Crystal & Symmetry & Case & Theory & Remark & Result & experiment \\
\hline
Ru(0001)-(2×2)-O (0.25 ML, hcp sites) after adsorption of 23.8 F/nm² & - & reaction F(g) → F(surface), 1.01 nm² cell & RPBE//r²SCAN+rVV10 & r2SCAN+rVV10 missed its lab check; a rebuilt layer, which a real surface needn't reach & mean ΔE$_{rxn}$ from zero up to this coverage -3.06 eV & - \\
solid LiF & Fm-3m & etch reaction LiF(s) + 2 CO(g) → LiF(CO)2(g) & ωB97M-V//r²SCAN+rVV10 & only r2SCAN+rVV10 has a lab check's verdict & overall reaction energy per removed atom 2.39 eV & - \\
a-InGaZnO$_{4}$:H_i & - & 168-atom sample no. 3 & r2SCAN meta-GGA & a learned potential made the glass; the activation energy is too high, to judge by measurements & long-range migration barrier from the lowest-energy site, charge state +1 1.48 eV & - \\
amorphous indium gallium zinc oxide (In:Ga:Zn = 1:4:1 in atomic ratio) with interstitial oxygen & - & at a site where it rests at charge 0 as a peroxide ion, with O bonded to Ga at 1.84 Å, Zn at 2.04 Å, and O bonded to In at 2.22 Å, Ga at 2.28 Å & DD-PBE0 & a learned potential made the glass; not checked against measurements, and a related check on crystals missed; one site in one model; includes a lasting rearrangement of the glass & (0/-2) transition level below the conduction band 2.05 eV; (0/-2) transition level above the valence band 1.86 eV & - \\
N$_{2}$H$_{4}$(a) → NH$_{2}$NH(a) + H(a) on the Mo(110) surface with a preadsorbed fluorine density of 7.1 atoms/nm² & - & 1.12 nm² cell & r²SCAN+rVV10//rev-vdW-DF2 & the same calculation in rev-vdW-DF2 missed its lab check on clean surfaces' barriers; the layer rearranges into a higher form than its reference, and a lower one may exist; any barrier to entering the layer is left out & apparent activation energy relative to the gas-phase reactant -1.16 eV & - \\
tantalum & Im$\bar{3}$m & C at a vacancy trap site, vacancies in equilibrium, under 1 bar each of CH4 and H2, if no compound forms & PBEsol on rescaled r²SCAN geometries & not checked against measurements & log₁₀ c$_{eq}$ (dissolved C atoms per host atom, T = 100 °C) -30.4; log₁₀ c$_{eq}$ (dissolved C atoms per host atom, T = 400 °C) -13.9; log₁₀ c$_{eq}$ (dissolved C atoms per host atom, T = 800 °C) -6.1 & - \\
the D022 Al3Nb(112) / 7 atomic planes of N-terminated rock-salt TiN(111) / D022 Al3Nb(112) junction & - & listed from the bottom up, matched at 3:10:3 surface cells, strained by up to 3.1%, each crystal's close-packed rows turned from the last one's by 28° then 28°, the two leads aligned & r2SCAN meta-GGA & this method missed its lab check; an idealized interface; a lower structure may exist & interfacial work of adhesion, TiN to upper Al$_{3}$Nb 3.11 J/m^2 & - \\
P21/c ZrO$_{2}$ with 18.8% of the cations replaced by Er, charge-balanced by O vacancies at 4.69% site concentration & - & stress-free, one quasi-random Zr26Er6O61 cell & r²SCAN+rVV10 & not checked against measurements & smallest of the three pseudocubic lattice parameters 5.198 Å; second-longest pseudocubic lattice parameter 5.232 Å; longest pseudocubic lattice constant 5.336 Å & - \\
4H-SiC & P63mc & interstitial P, 4H polytype, charge +3 & HSE06 hybrid DFT & from a small supercell, whose images affect the defect strongly & P–C distance to the 3 nearest C neighbors 1.81 Å; k$_{stretch}$(P–C) for the 3 nearest C atoms 11.1 eV/Å²; P–Si distance to the 3 nearest Si neighbors 2.33 Å; k$_{stretch}$(P–Si) for the 3 nearest Si atoms 8.7 eV/Å²; d(P–Si) for the 4th–6th nearest Si atoms 2.36 Å; bond-stretching force constant k between P and its 4th through 6th closest Si atoms 9.9 eV/Å² & - \\
6-cation-layer free-standing (0001) slab of hexagonal wurtzite AlN (P63mc) & - & 2×2 cell, with 2 × (OH⁻ added on the positive face and H⁺ added on the negative face) per 33 Å² cell & r²SCAN+rVV10 & not checked against measurements & avg. cation Bader charge, cation layer no. 1 from positive polar face 2.41 e; avg. cation Bader charge, cation layer no. 2 from positive polar face 2.42 e; avg. cation Bader charge, cation layer no. 3 from positive polar face 2.42 e; avg. cation Bader charge, cation layer no. 4 from positive polar face 2.42 e; avg. cation Bader charge, cation layer no. 5 from positive polar face 2.42 e; avg. cation Bader charge, cation layer no. 6 from positive polar face 2.42 e & - \\
gas-phase dissociative ionization e⁻ + SnMe2F → SnMe2⁺ + F + 2 e⁻ & - & - & ωB97M-V//ωB97X-D3(BJ) & not checked against measurements & thermochemical threshold at 0 K 11.69 eV & - \\
gas-phase reaction HfBr4 + H2O → HfBr3(OH) + HBr & - & - & CCSD(T)//PBE0-D3(BJ) & not checked against measurements; the barrier from the reactants' complex may be much higher & single-step enthalpy barrier at 298 K from separated reactants 18.9 kJ mol⁻¹ & - \\
diamond cubic Si & Fd-3m & N on Si's site, net spin 0 μB at charge +1 and 1 μB at charge 0 & DD-r²SCAN & - & (+1/0) donor level above the valence band 0.34 eV; (+1/0) donor level below the conduction band 0.81 eV & Si (Fd-3m): defect level below the conduction band = 0.19 eV (for N, donor, off-center substitutional), defect level below the conduction band = 0.045 eV (for N, donor, implanted nitrogen) \\
wurtzite GaN containing 16.7 at.% lutetium relative to total cations & - & (0001) film at -2% biaxial strain, one quasi-random Ga40Lu8N48 cell, lowest unconstrained path found for polarization reversal in 48 formula units & HSE06 on r²SCAN+rVV10 geometries & - & calculated E$_{g}$ (at the transition state) 3.24 eV & - \\
two-dimensional SnTe monolayer with the SnS-type lattice & - & at +4% strain along the armchair axis with the other axis held, relaxed from a polar start & HSE06 on r²SCAN+rVV10 geometries & not checked against measurements & 2D in-plane polarization P$_{in}$ 294 pC/m; effective charge from the dipole moment per metal atom divided by its polar displacement 5.7 e & - \\
atomic Al adsorbed on Al/Ni-terminated NiAl(110) & - & - & rev-vdW-DF2 & this method missed its lab check & ΔE$_{form}$ vs. Al(s) 0.18 eV & - \\
an O vacancy near the interface of amorphous Al2O3 on amorphous InGaZnO4 & - & 5.1 Å into the amorphous Al2O3 from interface 1, total charge 0, reaction: the O vacancy + H2 → 2 H on its cations & HSE06 hybrid DFT & one path at one site in one model; not checked against measurements & E$_{FS}$ relative to neutral site + H$_{2}$(g) -0.05 eV & - \\
gas-phase electron-impact dissociative ionization Ru(C$_{4}$H$_{6}$)(CO) + e⁻ → CO⁺ + Ru(C$_{4}$H$_{6}$) + 2e⁻ & - & ligand: butadiene & r²SCAN-D4//ωB97X-D3(BJ) & not checked against measurements & thermochemical threshold at 0 K 16.49 eV & - \\
gas-phase dissociative ionization e⁻ + Ti(NMe2)3 → Ti(NMe2)2⁺ + NMe2 + 2 e⁻ & - & - & r²SCAN-D4//ωB97X-D3(BJ) & not checked against measurements & thermochemical threshold at 0 K 9.18 eV & - \\
C & Fd-3m & interstitial Cu, in the lowest form on its migration path & r2SCAN meta-GGA & a rival form or path lies close; this method missed its lab check & lowest principal elastic dipole moment at charge 0 (positive sign: defect expands the lattice) 21.6 eV; second-largest principal component of the elastic dipole tensor for charge state 0 (positive if the defect expands the lattice) 27.0 eV; largest principal value of the elastic dipole tensor in charge state 0 (positive for lattice expansion) 93.5 eV & - \\
Rh & Fm-3m & Cr on Rh's site next to a vacancy of Rh, in the lowest form on its migration path & RPBE & the same calculation in PBEsol missed its lab check & lowest eigenvalue of the elastic dipole tensor (positive for lattice expansion) -9.4 eV; intermediate principal elastic dipole component (sign convention: positive = expansive) -9.1 eV; largest eigenvalue of the defect force-dipole tensor (positive when the defect expands the lattice) -8.9 eV & - \\
Σ3 (110) twist grain boundary in rock-salt HfN & - & - & DFT (PBEsol) & not checked against measurements & E$_{GB}$ 2.241 J/m^2 & - \\
the gas-phase reaction SiMe2(NMe2)2 + NH3 → SiMe(NH2)(NMe2)2 + CH4 & - & - & r²SCAN-D4//PBE0-D3(BJ) & not checked against measurements; the barrier from the reactants' complex may be much higher & single-step enthalpy barrier at 298 K from separated reactants 205.0 kJ mol⁻¹ & - \\
Mo on Ru's site in amorphous Ru50Zr50 & - & mean over sites & RPBE on r²SCAN geometries & not checked against measurements; a learned potential made the glass; sites were chosen for an easy hop of the host's atom & migration barrier into a neighboring Ru vacancy 1.07 eV & - \\
gaseous InMeI & - & name: iodo(methyl)indium & PBE0-D3(BJ)//ωB97X-D3(BJ) & not checked against measurements; probably a little low, as the bonds to iodine come out too short & EA_vert 1.60 eV; VDE of the anion 2.34 eV & - \\
the reaction SiO* → O* + Si* on Si-terminated tetragonal WSi2(112) & - & - & harmonic transition-state theory on rev-vdW-DF2 & this method missed its lab check on barriers & log10 of the forward rate constant in s⁻¹ at 200 °C 8.5; log10 of the forward rate constant in s⁻¹ at 300 °C 9.2; log10 of the forward rate constant in s⁻¹ at 400 °C 9.7; common logarithm of the reaction probability per molecule striking the surface from the gas at 300 °C 0.0 & - \\
an isolated pair of neutral Cr and Y atoms & - & lowest electronic state found, head-on collision, by centre-of-mass energy & scalar-relativistic LDA & not checked against measurements & minimum internuclear distance at a collision energy of 1 eV 1.651 Å; minimum internuclear distance at a collision energy of 3 eV 1.577 Å; minimum internuclear distance at a collision energy of 10 eV 1.431 Å; minimum internuclear distance at a collision energy of 30 eV 1.246 Å; minimum internuclear distance at a collision energy of 100 eV 1.013 Å; minimum internuclear distance at a collision energy of 300 eV 0.800 Å & - \\
unsupported (112) nanosheet comprising 10 cationic layers of t-Hf$_{0.5}$Zr$_{0.5}$O$_{2}$ (P42/nmc) & - & indexed on a 3.6 × 3.6 × 5.2 Å cell, Hf and Zr in alternate planes, bare & one-shot HSE06 on r²SCAN+rVV10 orbitals and geometries & not checked against measurements; it may have no barrier to the lower form; only metastable & E$_{surf}$ (mean of both faces) 1.52 J/m^2; total energy relative to the bulk m-phase (P21/c) 474.1 meV per cation & - \\
amorphous indium zinc oxide with an atomic In:Zn ratio of 1:1 & - & H atom (neighbours Zn at 1.71 Å (which has 4 O), In at 2.09 Å (5 O); nearest O at 2.23 and 2.47 Å) with the most spin in its sphere at interstitial H (charge 0; as H on metal; nearest metals Zn at 1.7 Å, In at 2.1 Å, Zn at 2.4 Å, Zn at 2.9 Å and In at 3.0 Å) & HSE06 on r²SCAN geometries & a learned potential made the glass; the structure isn't a minimum in HSE06; this form is never the stable one in HSE06 & integrated s spin density within the atom's PAW sphere 0.226 electrons & - \\
interstitial H near the interface of amorphous HfO2 on amorphous InGa3Zn2O8 & - & 3.8 Å into the amorphous HfO2 from interface 2, bonded to 1 O at charge +1, bonded to 3 Hf at charge -1 & HSE06 hybrid DFT & one site in one model & M$_{tot}$ (spin) for charge state +1 0.00 μ_B; distance from the H atom to its nearest bonded neighbor, O, in the +1 charge state 0.979 Å; intrinsic atomic orbital (IAO) partial charge of H in charge state +1 0.37 e & - \\
the aqueous cleavage of the Si-Cl bond of SiH(SiH3)2-Cl (a cluster model of silicon after a halogen's etch) by water & - & 3 further explicit waters, in pure water, associative path & r²SCAN-D4/SMD//B3LYP-D4 & this method missed its lab check; the change with temperature is unreliable; rough, as its top isn't a saddle & log10 of the per-bond transition state theory rate in s⁻¹ at 80 °C in pure H2O 7.3; log10 of the per-bond transition state theory rate in s⁻¹ at 160 °C in pure H2O 7.1 & - \\
gas-phase dissociative electron attachment e⁻ + Hmmp → mmp⁻ + H & - & parent molecule: 1-methoxy-2-methyl-2-propanol, mmp: 1-methoxy-2-methyl-2-propoxyl radical & r²SCAN-D4//ωB97X-D3(BJ) & not checked against measurements & thermochemical threshold at 0 K 2.43 eV & - \\